formula; system; theory; remark; charge state stable throughout the band gap of amorphous In3GaZn2O8 [e]
Ga-on-Al substitutional defect near the amorphous Al2O3/amorphous In3GaZn2O8 heterointerface; a-Al2O3 side, 5.1 Å from interface 1, site with 5 O nearest neighbors; HSE; "one site in one model; shallow levels aren't counted"; 0.00